HSE06 ΔSCF predicts that an O atom (bonded to 2 Si at 1.62 Å with an angle of 147°; 1.6 Å from the defect's centre; 1.9 Å into the amorphous SiO2 from the interface) at a Si dangling bond (backed by two O and one Si) (charge 0; spin moment 1 μB; 1.4 Å into the amorphous SiO2 from the interface) in a stack of SiO$_2$/Si$_{0.75}$Ge$_{0.25}$(110) strained to Si (remark: atoms' shifts narrowly missed their lab check; one small model of the interface; the mean of any spin-split line) has a core-level O 1s binding-energy shift (relative to the mean line inside the amorphous SiO2 without the defect) of -0.81 eV. PBEsol ΔSCF on r2SCAN+rVV10 geometries predicts that an O atom (in Cl3MoO; bonded to Mo) of the adsorbed product of the step O-H* + MoOCl4 → O-MoOCl3* + HCl on hydroxylated α-Al$_2$O$_3$ (0001) facet with bridge-bonded OH at a surface concentration of 15.3/nm² (surface coverage 0.73 nm⁻²) (remark: not checked against measurements; the product may have lower forms; less sure, as electrons probably drifted into a level that the hole pulls down) has a core-level O 1s binding-energy shift (relative to O bonded to Mo in gaseous MoOCl4) of -4.02 eV. r2SCAN ΔSCF on HSE06 geometries gives an O atom (bonded to 2 Si at 1.64 Å with an angle of 133°; 2.9 Å from the defect's centre; 0.2 Å into the amorphous SiO2 from the interface) at a regular Si-Si bond with added F (charge +1; 1.2 Å into the Si from the interface) in a stack of N-incorporated SiO$_2$ on Si(001) (remark: atoms' shifts narrowly missed their lab check; one small model of the interface) a core-level O 1s binding-energy shift (relative to the same atom without the defect) of 0.80 eV. PBEsol ΔSCF on r2SCAN geometries predicts that a pair made of an O self-interstitial and interstitial H in monoclinic zirconium dioxide (P2$_1$/c, No. 14) (charge +1, on the O site with 3 Zr at 2.05 to 2.16 Å, atom: O with 1 H at 0.98 Å, 3 Zr at 2.20 to 2.31 Å and 2 O at 2.54 to 2.57 Å, 1.0 Å from the defect) (remark: such values missed their lab check) has a core-level O 1s binding-energy shift (relative to the same site in the perfect crystal) of 2.08 eV and a core-level O 1s binding-energy shift (relative to the mean over O's sites in the perfect crystal) of 1.85 eV. r2SCAN ΔSCF predicts that an O atom (of a hydroxyl; neighbours Zn at 2.08 Å (which has 4 O), In at 2.20 Å (5 O), In at 2.21 Å (6 O); H at 0.975 Å; 0.98 Å from the defect) at interstitial H (charge -1; as a hydroxyl; nearest metals In at 2.5 Å, Zn at 2.5 Å, In at 2.8 Å, Ga at 2.9 Å and In at 3.0 Å) in low-density amorphous InGaZnO$_4$ (4.75 g/cm³) (remark: a learned potential made the glass; metals trap two of the electrons, and in HSE06 such forms are almost never as stable as charge +1; without the cell's charged background, about 0.2 eV higher per unit of positive charge) has a core-level O 1s binding-energy shift (relative to its element's mean in the defect-free film) of 1.61 eV. HSE06 ΔSCF predicts that an O atom (bonded to 1 H at 0.97 Å and 2 In at 2.17 to 2.18 Å; bonded to the added H; 5.6 Å into the amorphous In2O3 from the interface) at an O vacancy with added 2 H (charge +4; 2.1 Å into the amorphous In2O3 from the interface) in a stack of a-HfO$_2$/a-In$_2$O$_3$ stack (remark: atoms' shifts narrowly missed their lab check; one small model of the interface; the passivant doesn't stay bonded at the defect) has a core-level O 1s binding-energy shift (relative to the mean line inside the amorphous In2O3 without the defect) of 2.58 eV. r2SCAN ΔSCF on HSE06 geometries predicts that an O atom (bonded to 3 Al at 1.86 to 1.91 Å; 2.4 Å from the defect's centre; 1.3 Å into the amorphous Al2O3 from the interface at the N face (000-1) of Al0.25Ga0.75N) at an O vacancy (charge +2; 3.2 Å into the amorphous Al2O3 from the interface at the N face (000-1) of Al0.25Ga0.75N) in a stack of Al$_{0.25}$Ga$_{0.75}$N(0001)–Al$_2$O$_3$ interface structure (remark: atoms' shifts narrowly missed their lab check; one small model of the interface; the glass has partly ordered; includes a wider rearrangement of the stack; atoms move off their sites; not converged with the cell's size) has a core-level O 1s binding-energy shift (relative to the same atom without the defect) of 0.74 eV. LAK ΔSCF on r2SCAN geometries gives an O atom (of a hydroxyl; neighbours Zn at 2.07 Å (which has 4 O), In at 2.22 Å (5 O), In at 2.32 Å (6 O); H at 0.969 Å; 0.97 Å from the defect) at interstitial H (charge -1; as a hydroxyl; nearest metals Zn at 2.4 Å, Zn at 2.5 Å, In at 2.8 Å, In at 2.9 Å and In at 2.9 Å) in amorphous In-Ga-Zn oxide (In:Ga:Zn = 2:2:1) (remark: a learned potential made the glass; metals trap two of the electrons, and in HSE06 such forms are almost never as stable as charge +1; includes a lasting rearrangement of the glass; without the cell's charged background, about 0.2 eV higher per unit of positive charge) a core-level O 1s binding-energy shift (relative to its element's mean in the defect-free film) of 1.07 eV. HSE06 ΔSCF on r2SCAN geometries gives a pair made of interstitial K and a Ge-on-Si substitution in low quartz (silica) (charge +1, atom: O with 1 Si at 1.63 Å, 1 Ge at 1.75 Å and 1 K at 2.86 Å, 1.8 Å from the defect) (remark: such values missed their lab check) a core-level O 1s binding-energy shift (relative to the perfect crystal) of 0.79 eV. r2SCAN ΔSCF predicts that an O atom (neighbours Zn at 1.91 Å (which has 4 O), In at 2.04 Å (5 O), In at 2.10 Å (5 O); 3.45 Å from the defect) at an O vacancy holding one H (charge -1; as H on metal; the missing O was bonded to 2 In and 1 Ga; nearest metals Ga at 2.0 Å, In at 2.7 Å, In at 3.0 Å, In at 3.1 Å and In at 3.4 Å) in In-Ga-Zn oxide (amorphous, 10:1:1 metal atomic ratio) (remark: not checked against measurements; a learned potential made the glass; it may ionize in a larger cell; metals trap two of the electrons, and in HSE06 such forms are almost never as stable as charge +1; includes a lasting rearrangement of the glass; without the cell's charged background, about 0.2 eV higher per unit of positive charge) has a core-level O 1s binding-energy shift (relative to its element's mean in the defect-free film) of -0.34 eV. PBEsol ΔSCF on HSE06 geometries predicts that an O atom (bonded to 1 Zn at 2.06 Å and 3 Hf at 2.15 to 2.20 Å; 4.7 Å from the defect's centre; 2.6 Å into the amorphous HfO2 from the interface) at an O vacancy (charge +2; 5.8 Å into the amorphous HfO2 from the interface) in a stack of a-HfO$_2$/a-InGa$_3$Zn$_2$O$_8$ stack (remark: atoms' shifts narrowly missed their lab check; one small model of the interface) has a core-level O 1s binding-energy shift (relative to the same atom without the defect) of 0.86 eV, an initial-state part of the O 1s shift (relative to the same atom without the defect) of 0.87 eV and a final-state (screening) part of the O 1s shift (relative to the same atom without the defect) of -0.01 eV. PBEsol ΔSCF on r2SCAN+rVV10 geometries predicts that an O atom (in C2H5O; bonded to C, and to 3 Mo of the surface) of reacted SiMe3(OEt) (split into C3H9Si (on O) and C2H5O (on Mo)) on (110) surface of molybdenum with a 2×1 superstructure of oxygen in threefold hollows at half-monolayer coverage (surface coverage 0.89 nm⁻²) (remark: not checked against measurements; other products may be lower) has a core-level O 1s binding-energy shift (relative to O bonded to C and Si in gaseous SiMe3(OEt), after adding the adsorbate-free surface's work function) of -0.12 eV.